First-principles data

monoclinic Ag3BiSe4(100) (C2/m, monoclinic), Se termination above 2 Ag and, on the other side, AgBiSe2 termination above Se | r²SCAN | mean surface energy γ: 0.39 J/m² | mean surface stress (f_xx + f_yy)/2 (tension positive): 1.3 N/m
cubic Ga4Ru4Sr3(211) (I-43m, cubic), Ga termination above 2 Ga and, on the other side, SrRuGa termination above 2 Ru | r²SCAN | mean surface energy γ: 1.34 J/m² | mean surface stress (f_xx + f_yy)/2 (tension positive): 1.3 N/m
tetragonal Ag5CaY4(100) (P4/mmm, tetragonal), 2 Ag (out of 5 Ag) termination above CaY4 and, on the other side, 3 Ag (out of 5 Ag) termination above CaY4 | r²SCAN | mean surface energy γ: 1.20 J/m² | mean surface stress (f_xx + f_yy)/2 (tension positive): 0.4 N/m
tetragonal Hg2Mg3Se5(001) (I-4m2, tetragonal), half a plane of Hg termination above Se and Hg and, on the other side, half a plane of Hg termination above Se and Mg | r2SCAN+rVV10 | mean surface energy γ: 0.27 J/m² | mean surface stress (f_xx + f_yy)/2 (tension positive): 0.2 N/m
tetragonal BCu2GaS4(101) (I-4, tetragonal), Cu termination above S and, on the other side, S termination above B, S and Ga | r²SCAN | mean surface energy γ: 0.49 J/m² | surface LUMO depth below the bulk conduction band minimum: 0.57 eV | mean surface stress (f_xx + f_yy)/2 (tension positive): 0.0 N/m
Ti3ZnO (Cmcm), (010) surface, ending in 2 Zn over 2 Ti and, on the other side, ending in 2 Ti over Ti | r²SCAN | mean surface energy γ: 2.28 J/m² | mean surface stress (f_xx + f_yy)/2 (tension positive): 2.9 N/m
NiCu3 (Cmmm), (110) surface, ending in NiCu over 2 Cu and, on the other side, ending in 2 Cu over NiCu | r²SCAN | mean surface energy γ: 1.76 J/m² | mean surface stress (f_xx + f_yy)/2 (tension positive): 2.2 N/m
cubic Fe4PtW(111) (F-43m, cubic), Pt termination above Fe and, on the other side, 3 Fe termination above W | r²SCAN | mean surface energy γ: 2.51 J/m² | mean surface stress (f_xx + f_yy)/2 (tension positive): 2.0 N/m
hexagonal Fe6GaMn(0001) (P-6m2, hexagonal), Fe3Ga termination above MnFe3 and, on the other side, MnFe3 termination above Fe3Ga | r²SCAN | mean surface energy γ: 1.97 J/m² | mean surface stress (f_xx + f_yy)/2 (tension positive): 1.9 N/m
YPt3P (P4mm), (001) surface, ending in Y over Pt and, on the other side, ending in P over 2 Pt | r²SCAN | mean surface energy γ: 1.39 J/m² | mean surface stress (f_xx + f_yy)/2 (tension positive): 0.3 N/m
LaFe2Ge2 (I4/mmm), (001) surface, ending in La over Ge and, on the other side, ending in Ge over 2 Fe | r²SCAN | mean surface energy γ: 1.42 J/m² | mean surface stress (f_xx + f_yy)/2 (tension positive): 0.4 N/m
monoclinic LaSi5(001) (C2/m, monoclinic), La termination above Si and, on the other side, Si termination above Si and Si | r²SCAN | mean surface energy γ: 0.94 J/m² | mean surface stress (f_xx + f_yy)/2 (tension positive): 0.3 N/m
orthorhombic CuZn3Zr2(001) (Pmm2, orthorhombic), half a plane of Zn termination above Zr and Zn and, on the other side, half a plane of Zn termination above Zn, Zr and Cu | r²SCAN | mean surface energy γ: 1.82 J/m² | mean surface stress (f_xx + f_yy)/2 (tension positive): 1.9 N/m
orthorhombic CrMnV6(011) (Amm2, orthorhombic), 2 V termination above VMn and, on the other side, 2 V termination above VCr | r²SCAN | mean surface energy γ: 2.86 J/m² | mean surface stress (f_xx + f_yy)/2 (tension positive): 0.4 N/m
Ca4Ir8As7 (P21/m), (100) surface, ending in As over CaAs and, on the other side, ending in Ca over As | r²SCAN | mean surface energy γ: 1.01 J/m² | mean surface stress (f_xx + f_yy)/2 (tension positive): 0.7 N/m
hexagonal CuDyGe(10-12) (P63mc, hexagonal), Cu termination above Ge and 2 Dy and, on the other side, Ge termination above Cu and 2 Dy | r²SCAN | mean surface energy γ: 1.34 J/m² | mean surface stress (f_xx + f_yy)/2 (tension positive): 0.8 N/m
cubic InNY3(100) (Pm-3m, cubic), Y2N termination above YIn and, on the other side, YIn termination above Y2N | r²SCAN | mean surface energy γ: 1.17 J/m² | mean surface stress (f_xx + f_yy)/2 (tension positive): 1.8 N/m
2H-silver nickelate(0001) (P63/mmc, hexagonal), Ag termination above O and, on the other side, O termination above Ni | r²SCAN | mean surface energy γ: 1.33 J/m² | mean surface stress (f_xx + f_yy)/2 (tension positive): 3.4 N/m
hexagonal C2Nb4PSn(0001) (P-6m2, hexagonal), Sn termination above Nb and, on the other side, Nb termination above C | r²SCAN | mean surface energy γ: 1.65 J/m² | mean surface stress (f_xx + f_yy)/2 (tension positive): 3.1 N/m
orthorhombic FeGeNb(011) (Amm2, orthorhombic), half a plane of Fe termination above Ge and, on the other side, half a plane of Fe termination above FeGeNb | r²SCAN | mean surface energy γ: 2.23 J/m² | mean surface stress (f_xx + f_yy)/2 (tension positive): 1.7 N/m
tetragonal AuTa2(001) (P42/mnm, tetragonal), 4 Ta termination above Ta6Au5 and, on the other side, Ta6Au5 termination above 4 Ta | r²SCAN | mean surface energy γ: 2.49 J/m² | mean surface stress (f_xx + f_yy)/2 (tension positive): 3.4 N/m
Zr4N3 (C2/m), (100) surface, ending in N over 2 Zr and, on the other side, ending in 2 Zr over 2 N | r²SCAN | mean surface energy γ: 2.46 J/m² | mean surface stress (f_xx + f_yy)/2 (tension positive): 0.3 N/m
tetragonal DyZn12(101) (I4/mmm, tetragonal), half a plane of Zn termination above Zn and 4 Zn and, on the other side, half a plane of Zn termination above DyZn4 | r²SCAN | mean surface energy γ: 1.11 J/m² | mean surface stress (f_xx + f_yy)/2 (tension positive): 0.8 N/m
UMn2Ge2 (I4/mmm), (001) surface, ending in U over Ge and, on the other side, ending in Ge over Mn | r²SCAN | mean surface energy γ: 1.66 J/m² | mean surface stress (f_xx + f_yy)/2 (tension positive): -0.2 N/m